Computed values

Sr3HfSn2O9 (P4/mmm, #123) was studied in CHGNet 0.3.0 (machine-learned potential), where its average volume per atom equals 14.0 Å³ per atom.

D023 MnPd3 (spin-restricted) was studied in GGA-PBE, where its N(E) within ~0.4 eV of EF equals 2.039 states/eV per atom and its energy difference ΔE with respect to the ferromagnetically initialised state equals 1644 meV per Mn atom.

Cd2SSe (P3m1, #156) was studied in PET-MAD-S 1.6 (machine-learned potential), where its average volume per atom equals 27.0 Å³ per atom.

Ni9Al2Ge (P4/mmm, #123) was studied in r²SCAN, where its largest on-site spin moment equals 0.375 μB.

Within r²SCAN, Na2NI (P-6m2) (on the lattice of Na2NBr) is found to have a N(E) within ~0.2 eV of EF of 0.376 states/eV per atom.

Ti3Zr3C4 (P3m1, #156) was studied in DFT-LDA, where its calculated Eg equals 0.00 eV.

Within GGA-PBE, ScMg3 (Pm-3m) is found to have a VRH Poisson's ratio of 0.333.

Within rev-vdW-DF2, Zr2TiNbN4 (Pmmm) (remark: doubtful: it includes the strain energy of another functional's geometry) is found to have a ΔEf of -1.72 eV atom⁻¹.

Within GGA-PBE, InAlPSb (R3m, #160) is found to have an elastic stiffness constant C44 of 25.08 GPa, a VRH Poisson's ratio of 0.267, a Vickers hardness predicted by an empirical model of 4.406 GPa, a polycrystalline longitudinal sound velocity of 4.601 km s⁻¹, a transverse wave speed cT in a polycrystalline solid of 2.593 km s⁻¹ and a Debye temperature from elastic wave velocities of 282.2 K.

Within GGA-PBEsol, EuCdZnP2 (P3m1, #156) (under biaxial strain of +3% in the (11-20) plane, other dimensions fixed) is found to have a mean distance to the closest neighbouring atom of 2.632 Å, a distance from zinc to the closest atom in its first coordination shell of 2.512 Å and a longest Zn–neighbour distance in the first coordination sphere of 2.804 Å.

Within HSE06@PBE, BaMg2Bi2 (P-3m1, #164) is found to have a calculated Eg of 1.00 eV.

Within GGA-PBEsol, MgZnO2 (R-3m, #166) (uniaxial strain ∥ [0001]: -2.25%) is found to have a mean strain normal to the load axis of 0.563 %.